reaction acac* + HI* → Hacac* + I* on Rh(111), Hacac: acetylacetone (enol), acac: acetylacetonate | harmonic transition-state theory on rev-vdW-DF2 (remark: this method missed its lab check on barriers; no saddle, as the path falls straight to the products) | log10 of the forward rate constant in s⁻¹ (200 °C, per site at unit coverages): 13.0 | log10 of the forward rate constant in s⁻¹ (300 °C, per site at unit coverages): 13.1 | log10 of the forward rate constant in s⁻¹ (400 °C, per site at unit coverages): 12.9 | log10 of the backward rate constant in s⁻¹ (300 °C, per site at unit coverages): -1.0
reaction Ru(cyclo[CCHCHCHCH])(Cp)* → Ru(Cp)* + cyclo[CCHCHCHCH]* on Ru(10-15) | harmonic transition-state theory on optB88-vdW//rev-vdW-DF2 (remark: the same calculation in rev-vdW-DF2 missed its lab check on barriers) | log10 of the forward rate constant in s⁻¹ (200 °C): 4.8 | log10 of the forward rate constant in s⁻¹ (300 °C): 6.2 | log10 of the forward rate constant in s⁻¹ (400 °C): 7.2 | log10 of the backward rate constant in s⁻¹ (300 °C, per site at unit coverages): -1.1
BHOC(CH$_3$)(CHC(CH$_3$)(O))* → acac* + BH* on Cu(111), acac: acetylacetonate | harmonic transition-state theory on rev-vdW-DF2 (remark: this method missed its lab check on barriers) | log10 of the forward rate constant in s⁻¹ (200 °C): 1.3 | log10 of the forward rate constant in s⁻¹ (300 °C): 3.4 | log10 of the forward rate constant in s⁻¹ (400 °C): 4.8 | log10 of the backward rate constant in s⁻¹ (300 °C, per site at unit coverages): 9.9
cyclo[C(C)CHCHCHCH]_ads → cyclo[C(C)CCHCHCH]_ads + H_ads at the iridium (211) surface | harmonic transition-state theory on rev-vdW-DF2 (remark: this method missed its lab check on barriers) | log10 of the forward rate constant in s⁻¹ (200 °C): 4.8 | log10 of the forward rate constant in s⁻¹ (300 °C): 6.3 | log10 of the forward rate constant in s⁻¹ (400 °C): 7.3 | log10 of the backward rate constant in s⁻¹ (300 °C, per site at unit coverages): 5.1
reaction CoCl$_2$* + Si* → CoCl* + SiCl* on Si-terminated CoSi$_2$(111) | harmonic transition-state theory on RPBE//rev-vdW-DF2 | log10 of the forward rate constant in s⁻¹ (200 °C, per site at unit coverages): 6.9 | log10 of the forward rate constant in s⁻¹ (300 °C, per site at unit coverages): 7.9 | log10 of the forward rate constant in s⁻¹ (400 °C, per site at unit coverages): 8.7 | log10 of the backward rate constant in s⁻¹ (300 °C, per site at unit coverages): 3.6
the reaction SiClCH3* → SiCH3* + Cl* on Ni/Si-terminated NiSi(111) | harmonic transition-state theory on r2SCAN+rVV10//rev-vdW-DF2 (remark: the same calculation in rev-vdW-DF2 missed its lab check on barriers) | log10 of the forward rate constant in s⁻¹ (200 °C): 10.4 | log10 of the forward rate constant in s⁻¹ (300 °C): 10.8 | log10 of the forward rate constant in s⁻¹ (400 °C): 11.1 | log10 of the backward rate constant in s⁻¹ (300 °C, per site at unit coverages): 1.3
decomposition PH$_3$* → PH$_2$* + H* over MnP-structured RhSi (011), Si termination, axes b < a < c | harmonic transition-state theory on r2SCAN+rVV10//rev-vdW-DF2 (remark: the same calculation in rev-vdW-DF2 missed its lab check on barriers; the barrier may be too low, as DFT didn't follow the whole path) | log10 of the forward rate constant in s⁻¹ (200 °C): 9.0 | log10 of the forward rate constant in s⁻¹ (300 °C): 9.6 | log10 of the forward rate constant in s⁻¹ (400 °C): 10.1 | log10 of the backward rate constant in s⁻¹ (300 °C, per site at unit coverages): 6.5 | log10 of the reaction probability per collision from the gas (300 °C): 0.0
the reaction MoOF4* → MoF4* + O* on Mo(321) | harmonic transition-state theory on rev-vdW-DF2 (remark: this method missed its lab check on barriers; it probably has a faster way to split; no saddle, as the path falls straight to the products) | log10 of the forward rate constant in s⁻¹ (200 °C): 10.8 | log10 of the forward rate constant in s⁻¹ (300 °C): 11.1 | log10 of the forward rate constant in s⁻¹ (400 °C): 11.3 | log10 of the backward rate constant in s⁻¹ (300 °C, per site at unit coverages): 1.7 | log10 of the reaction probability per collision from the gas (300 °C): 0.0